DFT results

| Crystal | System | Functional | Remark | Shift of the vacuum level from the unmodified surface (against the potential deep in the slab) [eV] |
|---|---|---|---|---|
| GaN(0001), with OH on three in four of the top Ga atoms and H2O on the rest, after adsorbing 1.9 HF per nm² | 1.05 nm² cell | HSE06//r²SCAN+rVV10 | a rebuilt layer, which a real surface needn't reach; the polar slab has an unscreened field; the starting surface has a lower form | 0.19 |